Crystal & Space group & Functional & Figure of merit zT at 900 K and optimal electron doping, with κ$_l$ scaled from its 300 K value \\
\hline
InGa2N3 & Cmc21 & derived from AMSET without the carriers' screening of phonons (r2SCAN's bands fitted to HSE06's, with spin-orbit coupling), and from the phonons' Boltzmann equation (r2SCAN) & 0.0226 \\
CuBe2GaTe4 & I-42m & derived from AMSET without the carriers' screening of phonons (r2SCAN's bands fitted to HSE06's, with spin-orbit coupling), and from the phonons' Boltzmann equation (r2SCAN+rVV10) & 0.168 \\